Computed values

When the oxidation of the In–Sb bond in the InSb cluster model InCl2(H2O)-SbH2 by Br2 in aqueous solution (3 additional explicit water molecules, 1 M etchant, stepwise oxidation) is calculated with r2SCAN-D4/SMD//B3LYP-D4 (remark: this method missed its lab check; rough, as its top isn't a saddle; the metal has fewer neighbors than in many solids, so may react far more easily than its film; the metal may hold too few waters; ωB97M-V's barriers on metals are below measured ones), the maximum Gibbs energy rise from the reactants or any minimum to a later transition state at 25 °C is 21.6 kJ mol⁻¹ and the log10 of the pseudo-first-order Eyring rate constant per bond in s⁻¹ at 25 °C and 1 mol/L etchant is 9.0.

When the F⁻/NH4⁺ etching of the Ge-H bond of the GeH2(SiH3)-H cluster (model for SiGe) in water (extra explicit H2O: 3, etchant: 1 mol/L, preassociated, pathway: direct, no adduct) is calculated with PBE0-D3(BJ)/SMD//B3LYP-D4 (remark: this method missed its lab check; ωB97M-V's barriers for Ge and SiGe are far above those from measured etch rates), the maximum Gibbs energy rise from the reactants or any minimum to a later transition state at 25 °C is 139.3 kJ mol⁻¹ and the log10 of the Eyring rate constant per bond (s⁻¹) at 25 °C and 1 M preassociated etchant is -11.6.

We ran LC-ωPBE-D3(BJ)/SMD//B3LYP-D4 on H3O⁺-assisted cleavage of the Nb–O bond by HF in water for the NbO(OH)2-ONbO(OH)2 cluster model of Nb2O5 (via initial addition of the incoming ligand to the metal, 1 M etchant as a preformed complex, 3 added explicit waters) (remark: this method missed its lab check; the metal has fewer neighbors than in many solids, so may react far more easily than its film; the metal may hold too few waters; ωB97M-V's barriers on metals are below measured ones; forms with a further bridge, which can be much lower, were left out) and found that its maximum Gibbs energy rise from the reactants or any minimum to a later transition state at 25 °C is 35.4 kJ mol⁻¹ and its log10 of the Eyring rate constant per bond (s⁻¹) at 25 °C and 1 M preassociated etchant is 6.6.

We ran LC-ωPBE-D3(BJ)/SMD//B3LYP-D4 on the aqueous cleavage of the Si-Br bond of Si(SiH3)3-Br (a cluster model of silicon after a halogen's etch) by OH⁻ (4 further explicit waters, etchant at 1 mol/L, direct path with no adduct) (remark: this method missed its lab check; rough, as its top isn't a saddle) and found that its maximum Gibbs energy rise from the reactants or any minimum to a later transition state at 25 °C is 34.0 kJ mol⁻¹ and its log10 of the pseudo-first-order Eyring rate constant per bond in s⁻¹ at 25 °C and 1 mol/L etchant is 6.8.

We ran ωB97M-V/C-PCM//B3LYP-D4 on aqueous-phase rupture of the Si-H bond of the Si model SiH2(SiH3)-H by OH⁻ accompanied by N(CH3)4⁺ (extra explicit H2O: 3, etchant: 1 mol/L, preassociated, mechanism: associative) (remark: this method missed its lab check) and found that its maximum Gibbs energy rise from the reactants or any minimum to a later transition state at 25 °C is 63.8 kJ mol⁻¹ and its log10 of the Eyring rate constant per bond (s⁻¹) at 25 °C and 1 M preassociated etchant is 1.6.

We ran ωB97M-V/SMD//B3LYP-D4 on the aqueous cleavage of the Al-Sb bond of Al(OH)2(H2O)-SbH2 (a cluster model of AlSb) by HCl (3 further explicit waters, etchant at 1 mol/L, its parts already together, a path on which the metal first binds the new group) (remark: this method missed its lab check; the metal has fewer neighbors than in many solids, so may react far more easily than its film; the metal may hold too few waters; ωB97M-V's barriers on metals are below measured ones) and found that its maximum Gibbs energy rise from the reactants or any minimum to a later transition state at 25 °C is 34.0 kJ mol⁻¹ and its log10 of the Eyring rate constant per bond (s⁻¹) at 25 °C and 1 M preassociated etchant is 6.8.

We ran ωB97M-V/SMD//B3LYP-D4 on the aqueous oxidation of the Si-H bond of SiH(OH)2-H by H2O2 (3 further explicit waters, etchant at 1 mol/L, an alternative to the lowest path found, multistep oxidation) (remark: this method missed its lab check; probably too high, as this functional overestimates saddles with a long O-O bond) and found that its maximum Gibbs energy rise from the reactants or any minimum to a later transition state at 25 °C is 131.6 kJ mol⁻¹.

When cleavage of the Si–C bond in Si(OH)3-CH3, a molecular model of low-k organosilicate glass, by aqueous HF (2 additional explicit water molecules, 1 M etchant, associative mechanism) is calculated with ωB97M-V/C-PCM//B3LYP-D4 (remark: this method missed its lab check), the maximum Gibbs energy rise from the reactants or any minimum to a later transition state at 25 °C is 172.3 kJ mol⁻¹ and the log10 of the pseudo-first-order Eyring rate constant per bond in s⁻¹ at 25 °C and 1 mol/L etchant is -17.4.